{"formula": "amorphous Si3N4 with F and NH surface densities of 4.3 and 4.3 nm⁻², respectively", "case": "etch step (*N)2SiF2 + FNO(g) → (*N)SiF3 + *N(NO) (FNO breaking the Si-N back bond; once the site has reacted with 1 HF), 1.16 nm² slab cell, reaction at the Si with starting bonds of 1.58 and 1.58 Å to F and 1.72 and 1.74 Å to N, of which the 1.72 Å one is cleaved", "xc": "HSE06-D3(BJ)//r²SCAN+rVV10", "remark": "one patch of a glass that a learned potential made; one site of one small amorphous model; the surface is metastable, as it has a lower form", "calculated band gap of the thin slab before the reaction step, including surface states [eV]": 5.04, "vacuum-aligned HOMO level of the starting slab [eV]": -6.97, "slab conduction band minimum (CBM) including surface states, relative to vacuum, before reaction [eV]": -1.93}
{"formula": "bare wurtzite ZnO(10-10) surface", "case": "C atom (in C9H24HfN3; bonded to 2 H, N and C; one of 3 alike) of the adsorbed product of the step Hf(NEtMe)4 → Hf(NEtMe)3* + NEtMe*, adsorption density 0.75 nm⁻²", "xc": "HSE06 ΔSCF on r²SCAN+rVV10 geometries", "remark": "not checked against measurements; the product may have lower forms", "C 1s chemical shift referenced to the carbon atom bonded to 2 H, N and C in the free tetrakis(ethylmethylamido)hafnium molecule [eV]": -0.04}